Relaxed structures from a DFT study of B on Sb's site in Al4Sb3As (P-43m)

They can include metastable forms and reference structures, such as a clean host or a free molecule. Learned potentials proposed many of the starting structures, and made any amorphous part.

A periodic cell (Al24As6BSb17, charge +1, net moment 1 μB), relaxed in HSE06 with forces of up to 0.16 eV/Å left:
48
Lattice="-6.0351 -6.0351 6.0351 -6.0351 6.0351 6.0351 -6.0351 0 -12.0703" pbc="T T T"
Sb -8.955 0.1 -9.018
Al -7.112 1.697 -7.714
Al -10.581 -1.373 -7.493
As -6.032 0.044 -6.103
Sb -8.955 2.965 -6.118
As -12.093 -5.996 -5.978
Sb -9.187 -3.092 -5.989
As -12.061 -0.044 -5.997
Al -7.511 -1.395 -4.677
Al -10.592 1.443 -4.64
Al -4.589 1.452 -4.617
Al -10.999 -4.36 -4.36
Al -13.11 -1.657 -4.334
Sb -15.023 -0.097 -3.053
B -12.076 -3.058 -3.036
Sb -9.182 -0.112 -3.029
Sb -3.03 0.018 -3.011
Sb -12.079 2.993 -3.035
Sb -6.079 2.998 -3.027
Al -11.008 -1.69 -1.712
Al -4.613 -1.472 -1.482
Al -7.527 1.365 -1.476
Al -10.636 4.584 -1.458
Al -16.641 -1.388 -1.368
Al -13.535 1.438 -1.408
Sb -9.168 -2.998 -0.114
As -12.086 -0.068 -0.066
As -6.041 -0.023 -0.007
Sb -9.052 2.992 -0.013
Al -7.525 -1.487 1.388
Al -13.563 -1.378 1.448
Al -1.472 -1.445 1.446
Al -10.633 1.386 1.401
Al -4.573 1.441 1.457
Al -7.48 4.574 1.469
Sb -12.115 2.992 2.935
Sb -6.012 -3.02 3.017
Sb -9.063 -0.042 3.005
Sb -15.208 0.073 2.964
Sb -6.016 3.009 3.074
Al -7.483 -4.572 4.615
Al -10.619 -1.462 4.623
Al -13.57 1.442 4.565
Al -7.499 1.397 4.611
As -12.099 -0.008 6.025
Sb -9.079 2.994 6.028
Sb -8.987 -2.972 6.14
Al -10.614 1.396 7.479

A periodic cell (Al24As6BSb17), relaxed in DD-RSH-CAM:
48
Lattice="-6.0351 -6.0351 6.0351 -6.0351 6.0351 6.0351 -6.0351 0 -12.0703" pbc="T T T"
Sb -8.921 0.098 -9.033
Al -7.111 1.707 -7.722
Al -10.551 -1.375 -7.483
As -6.033 0.046 -6.11
Sb -8.941 2.961 -6.111
As -12.046 -5.987 -5.981
Sb -9.158 -3.053 -5.97
As -12.055 -0.053 -5.99
Al -7.519 -1.404 -4.655
Al -10.589 1.447 -4.631
Al -4.595 1.451 -4.616
Al -10.958 -4.344 -4.345
Al -13.163 -1.665 -4.345
Sb -15.005 -0.09 -3.058
B -12.071 -3.016 -3.049
Sb -9.148 -0.104 -2.997
Sb -3.012 0.014 -3.021
Sb -12.07 2.992 -3.018
Sb -6.082 3.002 -3.026
Al -11.024 -1.68 -1.687
Al -4.587 -1.47 -1.475
Al -10.608 4.585 -1.456
Al -16.605 -1.406 -1.391
Al -7.522 1.379 -1.444
Al -13.577 1.451 -1.423
Sb -9.141 -2.966 -0.094
As -12.105 -0.048 -0.057
As -6.014 -0.011 0.002
Sb -9.044 2.996 0.004
Al -7.502 -1.462 1.405
Al -10.636 1.404 1.407
Al -13.585 -1.384 1.451
Al -4.549 1.453 1.457
Al -7.473 4.565 1.471
Sb -5.99 -3.009 3.009
Sb -9.059 -0.027 3.014
Sb -15.199 0.084 2.982
Sb -12.097 3.012 2.958
Sb -6.004 3.008 3.074
Al -7.461 -4.577 4.609
Al -10.613 -1.463 4.629
Al -7.479 1.406 4.616
Al -13.562 1.456 4.568
As -12.09 0 6.03
Sb -9.053 3.003 6.03
Sb -8.971 -2.987 6.111
Al -10.584 1.398 7.484
Al -7.474 4.594 7.468

A periodic cell (Al24As6BSb17, charge -2), relaxed in DD-RSH-CAM:
48
Lattice="-6.0351 -6.0351 6.0351 -6.0351 6.0351 6.0351 -6.0351 0 -12.0703" pbc="T T T"
Al -7.486 -1.416 -10.616
Sb -8.985 0.076 -9.015
Al -7.204 1.785 -7.817
Al -10.573 -1.412 -7.467
As -6.059 0.098 -6.142
Sb -8.991 2.984 -6.105
Sb -9.113 -3.05 -5.973
As -12.045 -5.94 -5.939
As -12.085 -0.094 -5.944
Al -7.499 -1.385 -4.677
Al -10.583 1.435 -4.619
Al -4.589 1.461 -4.633
Al -10.899 -4.247 -4.26
Al -13.236 -1.769 -4.259
B -12.072 -3.01 -3.02
Sb -15.022 -0.086 -3.037
Sb -9.117 -0.087 -3.009
Sb -3.017 0.02 -3.023
Sb -12.071 3.007 -3.023
Sb -6.059 3.021 -3.023
Al -10.904 -1.767 -1.785
Al -4.589 -1.476 -1.481
Al -7.525 1.405 -1.483
Al -10.619 4.62 -1.466
Al -16.638 -1.386 -1.369
Al -13.556 1.435 -1.424
Sb -9.118 -2.984 -0.097
As -12.054 -0.092 -0.1
As -6.036 -0.008 -0.011
Sb -9.059 3.01 -0.011
Al -7.509 -1.485 1.407
Al -13.566 -1.412 1.421
Al -10.645 1.387 1.387
Al -4.559 1.442 1.455
Al -7.479 4.56 1.471
Sb -12.09 3.013 2.949
Sb -6.011 -3.013 3.013
Sb -9.052 -0.016 3.012
Sb -15.154 0.076 2.969
Sb -6.015 3.013 3.076
Al -7.478 -4.576 4.623
Al -10.594 -1.486 4.618
Al -13.545 1.441 4.571
Al -7.458 1.386 4.639
As -12.067 -0.008 6.036
Sb -9.045 3.008 6.036
Sb -8.986 -2.986 6.121
Al -10.58 1.406 7.509

A periodic cell (Al24As6BSb17), relaxed in DD-RSH-CAM with forces of up to 0.11 eV/Å left:
48
Lattice="-6.0351 -6.0351 6.0351 -6.0351 6.0351 6.0351 -6.0351 0 -12.0703" pbc="T T T"
Sb -8.959 0.067 -9.026
Al -7.166 1.684 -7.704
Al -10.595 -1.405 -7.506
As -6.052 0.03 -6.094
Sb -8.952 2.979 -6.097
As -12.071 -6.007 -5.996
Sb -9.17 -3.055 -5.994
As -12.049 -0.046 -5.993
Al -7.552 -1.407 -4.669
Al -4.615 1.435 -4.609
Al -10.585 1.459 -4.632
Al -10.951 -4.355 -4.381
Al -13.137 -1.634 -4.31
B -12.084 -3.105 -3.037
Sb -15.004 -0.087 -3.04
Sb -9.164 -0.089 -3.018
Sb -3.028 -0.001 -3.026
Sb -12.081 2.999 -3.029
Sb -6.056 3.013 -3.003
Al -11.029 -1.642 -1.737
Al -4.616 -1.469 -1.476
Al -7.545 1.399 -1.484
Al -10.626 4.59 -1.46
Al -16.611 -1.409 -1.387
Al -13.578 1.459 -1.425
Sb -9.19 -3.019 -0.119
As -12.116 -0.048 -0.062
As -6.049 -0.012 -0.014
Sb -9.051 2.998 -0.007
Al -7.542 -1.472 1.383
Al -1.464 -1.444 1.441
Al -10.643 1.406 1.399
Al -13.571 -1.405 1.453
Al -4.563 1.438 1.458
Al -7.473 4.564 1.462
Sb -12.12 3.005 2.945
Sb -6.034 -3.022 2.99
Sb -9.065 -0.019 3.007
Sb -15.195 0.062 2.974
Sb -6.008 2.998 3.072
Al -7.475 -4.599 4.596
Al -10.588 -1.468 4.633
Al -13.566 1.441 4.56
Al -7.485 1.402 4.619
As -12.078 -0.01 6.033
Sb -9.078 2.996 6.025
Sb -8.943 -3.016 6.135
Al -10.587 1.401 7.503

A periodic cell (Al24As6BSb17, charge -1, net moment 1 μB), relaxed in DD-RSH-CAM with forces of up to 0.18 eV/Å left:
48
Lattice="-6.0351 -6.0351 6.0351 -6.0351 6.0351 6.0351 -6.0351 0 -12.0703" pbc="T T T"
Sb -8.942 0.094 -9.022
Al -7.141 1.692 -7.71
Al -10.559 -1.409 -7.494
As -6.036 0.049 -6.085
Sb -8.952 2.973 -6.108
As -12.064 -5.989 -5.992
Sb -9.15 -3.057 -5.968
As -12.046 -0.047 -5.997
Al -7.534 -1.411 -4.651
Al -10.571 1.448 -4.62
Al -4.587 1.459 -4.602
Al -10.955 -4.349 -4.356
Al -13.169 -1.667 -4.35
Sb -6.072 -3.025 -3.072
Sb -14.997 -0.094 -3.052
B -12.067 -3.022 -3.043
Sb -9.156 -0.103 -2.998
Sb -3.015 0.008 -3.018
Sb -12.073 2.999 -3.021
Sb -6.064 3.021 -3.006
Al -10.986 -1.68 -1.687
Al -4.598 -1.472 -1.475
Al -7.534 1.394 -1.472
Al -10.616 4.597 -1.459
Al -16.604 -1.413 -1.392
Al -13.578 1.449 -1.425
Sb -9.163 -2.983 -0.105
As -12.103 -0.049 -0.049
As -6.034 -0.008 -0.007
Sb -9.054 3.005 -0.004
Al -7.52 -1.483 1.396
Al -1.45 -1.437 1.449
Al -10.639 1.404 1.411
Al -13.583 -1.413 1.454
Al -4.543 1.448 1.451
Al -7.471 4.563 1.467
Sb -6.009 -3.008 3
Sb -9.056 -0.026 3.014
Sb -15.187 0.087 2.977
Sb -6 3.011 3.065
Al -7.478 -4.573 4.602
Al -10.59 -1.485 4.631
Al -13.564 1.448 4.578
Al -7.47 1.407 4.615
As -12.073 -0.006 6.034
Sb -9.054 3.007 6.031
Sb -8.948 -2.982 6.133
Al -10.579 1.402 7.499

A periodic cell (Al24As6BSb17, charge +2), relaxed in DD-RSH-CAM with forces of up to 0.16 eV/Å left:
48
Lattice="-6.0351 -6.0351 6.0351 -6.0351 6.0351 6.0351 -6.0351 0 -12.0703" pbc="T T T"
Sb -8.963 0.091 -8.995
Al -7.124 1.737 -7.732
Al -10.588 -1.388 -7.471
As -6.048 0.085 -6.112
Sb -8.983 2.948 -6.125
As -12.069 -5.963 -5.968
Sb -9.144 -3.117 -5.994
As -12.063 -0.066 -5.977
Al -7.511 -1.368 -4.712
Al -10.596 1.435 -4.633
Al -4.601 1.457 -4.612
Al -10.967 -4.33 -4.353
Al -13.073 -1.671 -4.3
B -12.058 -3.071 -3.037
Sb -9.143 -0.099 -2.995
Sb -3.026 0.021 -3.012
Sb -12.065 2.998 -3.035
Sb -6.058 3.02 -3.018
Al -10.973 -1.708 -1.759
Al -4.625 -1.461 -1.49
Al -7.502 1.387 -1.465
Al -13.497 1.416 -1.416
Al -10.653 4.624 -1.443
Al -16.629 -1.347 -1.348
Sb -9.146 -3.019 -0.113
As -12.042 -0.097 -0.102
As -6.037 -0.022 -0.009
Sb -9.034 3.032 -0.01
Al -7.518 -1.474 1.39
Al -13.529 -1.38 1.422
Al -1.44 -1.415 1.439
Al -10.63 1.383 1.37
Al -4.586 1.432 1.462
Al -7.44 4.6 1.475
Sb -15.191 0.061 2.937
Sb -12.116 2.993 2.897
Sb -6.007 -3.011 3.01
Sb -9.046 -0.012 2.994
Sb -5.998 3.013 3.103
Al -7.452 -4.565 4.612
Al -10.598 -1.426 4.613
Al -13.538 1.433 4.561
Al -7.483 1.393 4.634
As -12.072 0.002 6.023
Sb -9.069 3.022 6.02
Sb -9.008 -2.99 6.125
Al -10.611 1.424 7.469
Sb -8.995 -0.107 8.971

A periodic cell (Al24As6BSb17, charge +1, net moment 1 μB), relaxed in DD-RSH-CAM with forces of up to 0.13 eV/Å left:
48
Lattice="-6.0351 -6.0351 6.0351 -6.0351 6.0351 6.0351 -6.0351 0 -12.0703" pbc="T T T"
Sb -8.956 0.097 -9.015
Al -7.114 1.698 -7.714
Al -10.585 -1.376 -7.49
As -6.035 0.046 -6.104
Sb -8.958 2.962 -6.117
As -12.089 -5.993 -5.979
Sb -9.182 -3.091 -5.987
As -12.063 -0.049 -5.992
Al -7.516 -1.39 -4.68
Al -10.594 1.441 -4.639
Al -4.592 1.451 -4.618
Al -10.998 -4.356 -4.362
Al -13.114 -1.659 -4.33
Sb -15.02 -0.099 -3.056
B -12.077 -3.062 -3.036
Sb -9.179 -0.111 -3.021
Sb -3.029 0.016 -3.013
Sb -12.08 2.993 -3.034
Sb -6.077 3 -3.026
Al -11.012 -1.687 -1.716
Al -4.616 -1.469 -1.482
Al -7.526 1.368 -1.474
Al -10.637 4.588 -1.457
Al -16.637 -1.386 -1.367
Al -13.541 1.436 -1.411
Sb -9.168 -2.998 -0.116
As -12.088 -0.069 -0.07
As -6.041 -0.02 -0.008
Sb -9.051 2.993 -0.012
Al -7.524 -1.484 1.387
Al -13.562 -1.38 1.445
Al -1.467 -1.442 1.443
Al -10.636 1.385 1.397
Al -4.574 1.44 1.454
Al -7.476 4.574 1.468
Sb -12.116 2.994 2.933
Sb -6.013 -3.021 3.015
Sb -9.064 -0.04 3.005
Sb -15.207 0.074 2.962
Sb -6.015 3.007 3.078
Al -7.483 -4.574 4.614
Al -10.617 -1.463 4.625
Al -13.566 1.44 4.566
Al -7.495 1.394 4.616
As -12.096 -0.009 6.025
Sb -9.081 2.995 6.028
Sb -8.982 -2.976 6.14
Al -10.613 1.393 7.481
